* AlSb (space group F-43m), [111] tensile deformation with full transverse and shear relaxation: DFT-r2SCAN deformation energy ΔE at 15% strain in tension 170.2 meV/atom, deformation energy ΔE at 17.5% strain in tension 218.8 meV/atom, deformation energy ΔE at 20% strain in tension 267.2 meV/atom
* SnO2 (space group P42/mnm), rutile-type lattice, shear plane (010), shear direction [001], with relaxation of all other stresses: DFT-r2SCAN stored elastic energy under 42% shear deformation 496.4 meV/atom, stored elastic energy under 43.8% shear deformation 529.7 meV/atom, stored elastic energy under 45.5% shear deformation 562.4 meV/atom, stored elastic energy under 47.2% shear deformation 596.1 meV/atom, stored elastic energy under 49% shear deformation 630.6 meV/atom